Calculations on CFe4Ga2Mn2 in P4/mmm with r²SCAN yield a volume dependence of the magnetic moment, ∂ln m/∂ln V of 0.89 and a bulk modulus of 130 GPa.

With r²SCAN, we obtain for MnScSe3 in R-3 a volume dependence of the magnetic moment, ∂ln m/∂ln V of 0.52 and a bulk modulus of 65.9 GPa.